Calculated properties

Ba4GeTeIBr (P2/m) by SCAN (remark: doubtful: it includes the strain energy of another functional's geometry) → ΔH_mix relative to Ba4GeTeI2 (P2/m) and Ba4GeTeBr2 (P2/m) -7.407 meV per atom